DFT results

Calculations on orthorhombic Hf₂GeSi (Amm2) with r2SCAN meta-GGA yield a ρλ along the worst axis of 28.7 ×10⁻¹⁶ Ω m². With r2SCAN meta-GGA, we obtain for hexagonal SrCo₃Ge₂ (P6₃/mmc) a ρλ along the worst axis of 108 ×10⁻¹⁶ Ω m².